DFT (r2SCAN) run on Sr₃Hg₂Sn₃ [Cmcm], (010)-oriented surface (remark: on (010), next to Sn and Sr) finished: DFT-r2SCAN reaction barrier for H₂ dissociation from the adsorbed molecular precursor = 0.77 eV, dissociative adsorption barrier of gas-phase H₂ (r2SCAN) = 0.68 eV, adsorption energy ΔE_ads of H₂ dissociated into neighboring fragments, calculated with r2SCAN = 0.58 eV, r2SCAN transition-state energy for H₂ dissociation = 0.68 eV
DFT (r2SCAN) run on scheelite-type lutetium vanadate [I4₁/a], (001)-oriented surface (remark: on (001), nearest to Lu and O) finished: DFT-r2SCAN reaction barrier for H₂ dissociation from the adsorbed molecular precursor = 1.29 eV, dissociative adsorption barrier of gas-phase H₂ (r2SCAN) = 1.145 eV, r2SCAN transition-state energy for H₂ dissociation = 1.15 eV
DFT (r2SCAN) run on BaZnBi2 [I4/mmm], (105) surface (remark: on the Bi side of (105), next to Ba and Bi) finished: DFT-r2SCAN reaction barrier for H₂ dissociation from the adsorbed molecular precursor = 0.86 eV, dissociative adsorption barrier of gas-phase H₂ (r2SCAN) = 0.715 eV, adsorption energy ΔE_ads of H₂ dissociated into neighboring fragments, calculated with r2SCAN = 0.55 eV, r2SCAN transition-state energy for H₂ dissociation = 0.71 eV
DFT (r2SCAN) run on Sc₄O₅ [I4/m], (001)-oriented surface (remark: on (001), next to Sc) finished: DFT-r2SCAN reaction barrier for H₂ dissociation from the adsorbed molecular precursor = 0.38 eV, dissociative adsorption barrier of gas-phase H₂ (r2SCAN) = 0.27 eV, adsorption energy ΔE_ads of H₂ dissociated into neighboring fragments, calculated with r2SCAN = -0.86 eV, r2SCAN transition-state energy for H₂ dissociation = 0.27 eV
DFT (r2SCAN) run on Sr₆TaO₈ [Fm3̄m], (111)-oriented surface (remark: on (111), next to O and Sr) finished: DFT-r2SCAN reaction barrier for H₂ dissociation from the adsorbed molecular precursor = 0.43 eV, dissociative adsorption barrier of gas-phase H₂ (r2SCAN) = 0.331 eV, r2SCAN transition-state energy for H₂ dissociation = 0.33 eV
DFT (r2SCAN) run on Sc₅ZrN₆ [C2/m], (131)-oriented surface (remark: on (131), next to N and Zr) finished: DFT-r2SCAN reaction barrier for H₂ dissociation from the adsorbed molecular precursor = 0.58 eV, dissociative adsorption barrier of gas-phase H₂ (r2SCAN) = 0.482 eV, adsorption energy ΔE_ads of H₂ dissociated into neighboring fragments, calculated with r2SCAN = 0.18 eV, r2SCAN transition-state energy for H₂ dissociation = 0.48 eV
DFT (r2SCAN) run on ordered Ga₀.₂₅Al₀.₇₅As [I4̄2m], (102)-oriented surface (remark: on (102), next to Al and As) finished: DFT-r2SCAN reaction barrier for H₂ dissociation from the adsorbed molecular precursor = 0.80 eV, dissociative adsorption barrier of gas-phase H₂ (r2SCAN) = 0.744 eV, adsorption energy ΔE_ads of H₂ dissociated into neighboring fragments, calculated with r2SCAN = -0.19 eV, r2SCAN transition-state energy for H₂ dissociation = 0.74 eV
DFT (r2SCAN) run on scheelite-type SrMoO4 [I41/a], (001) surface (remark: on (001), next to Mo, O and Sr) finished: DFT-r2SCAN reaction barrier for H₂ dissociation from the adsorbed molecular precursor = 1.54 eV, dissociative adsorption barrier of gas-phase H₂ (r2SCAN) = 1.439 eV, r2SCAN transition-state energy for H₂ dissociation = 1.44 eV
DFT (r2SCAN) run on SrMg₉Zn₂ [I4₁/amd], (210)-oriented surface (remark: on (210), next to Mg and Sr) finished: DFT-r2SCAN reaction barrier for H₂ dissociation from the adsorbed molecular precursor = 0.47 eV, dissociative adsorption barrier of gas-phase H₂ (r2SCAN) = 0.384 eV, adsorption energy ΔE_ads of H₂ dissociated into neighboring fragments, calculated with r2SCAN = -0.86 eV, r2SCAN transition-state energy for H₂ dissociation = 0.38 eV
DFT (r2SCAN) run on calcite-type InBO3 [R-3c], (10-14) surface (remark: on (10−14), next to In and O) finished: DFT-r2SCAN reaction barrier for H₂ dissociation from the adsorbed molecular precursor = 0.46 eV, dissociative adsorption barrier of gas-phase H₂ (r2SCAN) = 0.314 eV, r2SCAN transition-state energy for H₂ dissociation = 0.31 eV
DFT (r2SCAN) run on YSc2O4 [Cmcm], (130) surface (remark: on (130), next to Sc) finished: DFT-r2SCAN reaction barrier for H₂ dissociation from the adsorbed molecular precursor = 0.11 eV, r2SCAN transition-state energy for H₂ dissociation = -0.01 eV
DFT (r2SCAN) run on CaB2C6 [Fmm2], (010) surface (remark: on (010), next to C and Ca) finished: DFT-r2SCAN reaction barrier for H₂ dissociation from the adsorbed molecular precursor = 0.13 eV, adsorption energy ΔE_ads of H₂ dissociated into neighboring fragments, calculated with r2SCAN = -0.25 eV, r2SCAN transition-state energy for H₂ dissociation = -0.10 eV
DFT (r2SCAN) run on ScMoO₂ [P2/c], (001)-oriented surface (remark: on (001), next to Mo) finished: DFT-r2SCAN reaction barrier for H₂ dissociation from the adsorbed molecular precursor = 0.91 eV, dissociative adsorption barrier of gas-phase H₂ (r2SCAN) = 0.809 eV, adsorption energy ΔE_ads of H₂ dissociated into neighboring fragments, calculated with r2SCAN = 0.14 eV, r2SCAN transition-state energy for H₂ dissociation = 0.81 eV
DFT (r2SCAN) run on NaCl-type baria, (100)-oriented surface (remark: on (100), next to Ba and O) finished: DFT-r2SCAN reaction barrier for H₂ dissociation from the adsorbed molecular precursor = 0.14 eV, dissociative adsorption barrier of gas-phase H₂ (r2SCAN) = 0.051 eV, adsorption energy ΔE_ads of H₂ dissociated into neighboring fragments, calculated with r2SCAN = -0.03 eV, r2SCAN transition-state energy for H₂ dissociation = 0.05 eV
DFT (r2SCAN) run on ErZnAsO [P4/nmm], (102)-oriented surface (remark: on (102), next to Er and O) finished: DFT-r2SCAN reaction barrier for H₂ dissociation from the adsorbed molecular precursor = 0.78 eV, dissociative adsorption barrier of gas-phase H₂ (r2SCAN) = 0.642 eV, adsorption energy ΔE_ads of H₂ dissociated into neighboring fragments, calculated with r2SCAN = 0.63 eV, r2SCAN transition-state energy for H₂ dissociation = 0.64 eV
DFT (r2SCAN) run on MoMn₂B₄ [Immm], (112)-oriented surface (remark: on (112), next to B and Mn) finished: DFT-r2SCAN reaction barrier for H₂ dissociation from the adsorbed molecular precursor = 0.37 eV, dissociative adsorption barrier of gas-phase H₂ (r2SCAN) = 0.24 eV, r2SCAN transition-state energy for H₂ dissociation = 0.24 eV
DFT (r2SCAN) run on Ca3Al2Si2 [Immm], (001) surface (remark: on (001), next to Ca and Si) finished: DFT-r2SCAN reaction barrier for H₂ dissociation from the adsorbed molecular precursor = 0.40 eV, dissociative adsorption barrier of gas-phase H₂ (r2SCAN) = 0.335 eV, adsorption energy ΔE_ads of H₂ dissociated into neighboring fragments, calculated with r2SCAN = 0.06 eV, r2SCAN transition-state energy for H₂ dissociation = 0.33 eV
DFT (r2SCAN) run on Sc₆O₅ [C2/m], (101̄)-oriented surface (remark: on (10−1), next to Sc) finished: DFT-r2SCAN reaction barrier for H₂ dissociation from the adsorbed molecular precursor = 0.35 eV, dissociative adsorption barrier of gas-phase H₂ (r2SCAN) = 0.182 eV, adsorption energy ΔE_ads of H₂ dissociated into neighboring fragments, calculated with r2SCAN = -0.88 eV, r2SCAN transition-state energy for H₂ dissociation = 0.18 eV
DFT (r2SCAN) run on Mg₃ZrCd₄ [P4/mmm], (112)-oriented surface (remark: on (112), next to Zr) finished: DFT-r2SCAN reaction barrier for H₂ dissociation from the adsorbed molecular precursor = 0.16 eV, r2SCAN transition-state energy for H₂ dissociation = -0.39 eV
DFT (r2SCAN) run on SrCaSi [Pnma], (001)-oriented surface (remark: on (001), nearest to Sr) finished: DFT-r2SCAN reaction barrier for H₂ dissociation from the adsorbed molecular precursor = 0.09 eV, dissociative adsorption barrier of gas-phase H₂ (r2SCAN) = 0.018 eV, r2SCAN transition-state energy for H₂ dissociation = 0.02 eV